Formula	Symmetry	Functional	CIE 1976 lightness	a* value	CIELAB b*	Chroma (C*ab)
monoclinic Zr₂MgSe₄	P2/m	r2SCAN	63	-12	11	16